Simulation summary

Crystal & Space group & Functional & Energy of mixing ΔE$_{mix}$ (reference states: RbAuS$_{2}$O$_{8}$ and RbAuSe$_{2}$O$_{8}$, both in space group P-1) [meV per atom] \\
\hline
RbAuSeSO8 & P1 & LDA & 2.078 \\